formula & system & theory & remark & smallest bonded Hf–O distance [angstrom] & length of the longest hafnium–oxygen bond [angstrom] \\
\hline
clean monoclinic HfO2(001) slab & surface Hf atom (bonded to 6 O; 0.8 Å below the adsorbate-free surface's top heavy atom) beside intact adsorbed BF3, coverage 0.95 per nm² & r2SCAN+rVV10 & the surface is metastable, as it has a lower form; partly dissociated, with a bond stretched by over 18%; at best metastable, as a reacted form is lower; a bond of the surface opens & 2.04 & 2.23 \\